DFT results

Q: What does ωB97X-D3(BJ) give for gaseous LaBr (name: lanthanum monobromide) (remark: a ground state's spin is unsure)?
A: The Hirshfeld charge on the La atom is 0.28 e and the Hirshfeld charge on the Br atom is -0.28 e.

Task: estimate the ωB97M-V/C-PCM//B3LYP-D4 result for GeH2(SiH3)–SiH3 + H2O (aqueous Ge–Si cleavage, SiGe cluster model) (3 further explicit waters, in pure water, an alternative to the lowest path found, direct path with no adduct) (remark: this method missed its lab check; ωB97M-V's barriers for Ge and SiGe are far above those from measured etch rates).
Answer: Gibbs energy barrier at 25 °C (largest rise from the reactants or any minimum reached first) 209.7 kJ/mol

Q: What does DFT (r2SCAN) give for a Te-on-O substitution in m-HfO2 (on the O site with 3 Hf neighbours at a mean 2.08 Å, net spin 0 μB at charge +2 and 1 μB at charge +1) (remark: it has rearranged away from the named sites; one charge is never the lowest (negative U); such energies were too low in their lab check)?
A: The vertical emission energy if radiative (electron capture at charge +2) is 0.67 eV and the vertical photoionization energy (electron release from charge +1) is 3.78 eV.

Task: estimate the rev-vdW-DF2 result for Mo(110) under a methylated silica monolayer that faces it with 2 metal-bound oxygens and 2 hydroxyl groups per Si8O12 cell (a model of a low-k dielectric) (remark: not checked against measurements; an idealized interface).
Answer: energy gained as the hydroxylated monolayer bonds to the metal and releases H2 (positive if favorable) 0.682 J/m²